Formula; Case; Theory; Remark; log10 of the reactive sticking probability at 250 °C
amorphous TiO2 with 4.1 OH per nm²; reaction O-H* + Ru(dmpd)2 → O-Ru(dmpd)* + Hdmpd (Ru(dmpd)2 = bis(2,4-dimethylpentadienyl)ruthenium), 1.46 nm² cell, gas at 10 Pa; transition-state theory on rev-vdW-DF2//r²SCAN+rVV10; "this method missed its lab check on sticking probabilities; one patch of a glass that a learned potential made"; -2.8